DFT results

Task: estimate the r²SCAN+rVV10 result for SF₄ on am-HfO₂ with a surface OH concentration of 6.7×10¹⁴ cm⁻² (intact molecule, surface coverage 0.84 nm^-2) (remark: one small patch, and a learned potential made the glass).
Answer: minimum F-Hf distance between adsorbate F and surface Hf 2.34 Å and maximum change in S–F bond length upon adsorption 0.182 Å